Simulation summary

formula & space group & system & functional & remark & result \\
\hline
gas-phase negative ion formation via e⁻ + IrOCl → IrO⁻ + Cl & - & - & B2GP-PLYP-D3(BJ)//ωB97X-D3(BJ) & not checked against measurements & thermodynamic threshold energy at 0 K 2.24 eV \\
gaseous CrH2 & - & name: chromium dihydride & ωB97M-V without VV10//ωB97X-D3(BJ) & - & permanent dipole moment (PDM) 3.66 D \\
HfO2/SiO2 on Si(001) (model 2) & - & Hf atom (bonded to 7 O at 2.00 to 2.41 Å; 0.5 Å into the amorphous SiO2 from the SiO2/HfO2 interface nearest the channel's upper face) in a stack & r2SCAN ΔSCF on HSE06 geometries & atoms' shifts narrowly missed their lab check; one small model of the interface; a final state kept from drawing electrons into an empty level; the frozen core made Hf's shifts 21% too large in test molecules; includes this model's interface dipole & Hf 4f core-electron binding energy shift (ΔCEBE), with the a-HfO2 interior average set to zero 1.06 eV \\
CsCl-type ScPd & - & - & TASK & not checked against measurements & total Fermi surface area, summed over both spins 38.9 Å⁻²; Fermi velocity averaged over the Fermi surface 7.98 ×10⁵ m/s; electronic density of states at the Fermi energy, N(E_F) 0.556 states/(eV atom) \\
AlH(CH3)2I* dissociation to AlH(CH3)I* + CH3* on Al3Ti(110)-Al & - & - & rev-vdW-DF2 & this method puts whole depositions too far uphill; a bond is so stretched that an adsorbate may be little more than its pieces & energy of reaction with all species adsorbed separately -0.01 eV \\
P42/nmc tetragonal Hf0.5Zr0.5O2, Ca on 6.25% of cation sites, compensating O vacancies on 3.12% of O sites & - & epitaxially strained to the (111) plane of the polar phase at -2% biaxial strain, in its own lowest-energy orientation, single Hf15Zr15Ca2O62 SQS & LDA & not checked against measurements; the tetragonal cell is distorted, and is tetragonal only on average & ε_∞ (mean) 5.19 \\
aqueous conversion of [Co(C2H4NO2)(H2O)4]⁺ (octahedral, quartet, ligand bound by 1 amine N and 1 carboxyl O) to [Co(C2H4NO2)(H2O)5]⁺ (octahedral, quartet, ligand bound by 1 carboxyl O) & - & balanced by liquid water; ligand, in any protonation state: glycinate & ωB97M-V/SMD//B3LYP-D4 with no outer waters & not checked against measurements & change in standard Gibbs free energy at 25 °C 40.9 kJ/mol \\
HfSiO4 & I41/amd & vacancy of O next to interstitial H, charge 0, spin 1/2, about Cs symmetry, nucleus: Si with 4 O at 1.62 to 1.63 Å, 3.6 Å from the atom with the most spin & DD-PBE0 on HSE06 geometries & this charge is never the stable one; the isotropic part lacks core polarization & ²⁹Si isotropic hyperfine coupling constant -48.2 MHz; anisotropic HF interaction constant b for ²⁹Si (defined by A∥ = a + 2b) -1.05 MHz \\
anatase TiO2 & - & (101) film at +2% biaxial strain, space group C2/m & LDA & not checked against measurements & energy of the strained cell relative to the stress-free cell 24.9 meV per formula unit; mean biaxial stress (negative if compressive) 5.8 GPa \\
polar o-HfO2 with 3.12% of the cations replaced by Ba and 1.56% of the O sites left vacant as compensation & - & epitaxially strained to the (001) plane of the polar phase at -1% biaxial strain, in its own lowest-energy orientation, single Hf31BaO63 SQS & HSE06 on r2SCAN+rVV10 geometries & not checked against measurements & computed E_gap (counting any defect levels) 5.63 eV \\
Sb-doped wurtzite AlN with Sb on 25% of cation sites & - & zero stress, single Al36Sb12N48 SQS, monodomain state & LDA & the same calculation in r2SCAN+rVV10 missed its lab check & piezoelectric coefficient d33 0.4 pm/V; piezoelectric coefficient d31 0.4 pm/V; piezoelectric coefficient d15 -2.8 pm/V; film piezoelectric modulus d33,f under substrate clamping, along c 0.77 pm/V \\
ScF3 (bulk) & Pm-3m & etch reaction ScF3(s) + 2 HNMe2(g) → ScF(NMe2)2(g) + 2 HF(g) & RPBE//r2SCAN+rVV10 & only r2SCAN+rVV10 has a lab check's verdict & overall ΔE per removed atom 5.14 eV \\
amorphous In-Ga-Zn-O (In:Ga:Zn = 5:1:3) & - & O atom (bonded to 1 In, 2 Ga and 1 Zn; 2.76 Å from the defect) at an O vacancy (charge +2; the missing O was bonded to 1 Ga and 2 Zn; nearest metals Zn at 2.4 Å, Zn at 2.5 Å, Ga at 2.7 Å, In at 2.9 Å and Ga at 3.4 Å) & HSE06 on r2SCAN geometries & such values missed their lab check; a learned potential made the glass; the sign means little, as η is near 1 & electric quadrupole coupling constant C_Q of the O-17 nucleus -3.42 MHz \\
aluminum & Fm-3m & substitutional Ir & r2SCAN & - & relaxation volume in a 216-site supercell -7.9 Å³; d_min(defect–Al) 2.76 angstrom \\
Si(100)-(2×1), with one H on each dimer atom versus amorphous SiO2 with 4.1 OH per nm² & - & initial uptake of tetrakis(dimethylamido)molybdenum with no inhibitor, precursor at 10 Pa & transition-state theory on r2SCAN+rVV10 (no better than guessing on published processes) & this method missed its lab check on sticking probabilities; first steps on ideal surfaces, not a film's selectivity; one patch of a glass that a learned potential made; the slab has a lower form; this approach missed its lab check on selectivity; uptake on H-terminated Si may be too high; uptake on SiO2 may be too high & base-10 logarithm of the ratio of uptake rates on H-passivated Si versus SiO2 at 150 °C -5.9; base-10 logarithm of the ratio of uptake rates on H-passivated Si versus SiO2 at 250 °C -5.8; base-10 logarithm of the ratio of uptake rates on H-passivated Si versus SiO2 at 350 °C -5.6 \\
dissociation of gas-phase Ir(O)H⁺ into IrH⁺ and O & - & - & ωB97M-V//ωB97X-D3(BJ) & not checked against measurements & dissociation energy D_0 3.95 eV \\